Computed values

[r2SCAN meta-GGA] AgCu2Pb in #216, at the lattice parameters of AgCu2Sn: theoretical energy band gap = 0.00 eV
[MACE-MPA-0 (machine-learned potential)] Ge2HfSnO6 in #123 (remark: without LO-TO splitting): maximum zone-center phonon frequency (no LO-TO splitting) = 805 cm-1
[PET-OMat-S (machine-learned potential)] CoPd3Si8 in Cmmm (remark: without LO-TO splitting): maximum zone-center phonon frequency (no LO-TO splitting) = 343 cm-1
[RPBE] ZrSSe, two-dimensional structure: EA = 5.04 eV
[PBE+D3(BJ)-ATM] Ba2HfZrO6 in #123: Hill shear modulus = 98.59 GPa, Hill Young's modulus EH = 244.8 GPa, stiffness matrix element C11 = 314.2 GPa, stiffness matrix element C12 = 79.60 GPa, stiffness matrix element C13 = 79.59 GPa
[rigid-ion Morse (force field)] ScAlO3 (scandium aluminate) in #161, (0001) plane strained biaxially by +2%: ΔE vs. the undeformed cell = 11.66 meV/atom, mean biaxial stress (tension positive) = 9.087 GPa
[PET-OMAD-S (machine-learned potential)] orthorhombic cesium calcium iodide in #62: heat of formation = -1.76 eV atom⁻¹
[GGA-PBE] Hf2ZrVO8 in #25: theoretical energy band gap = 0.00 eV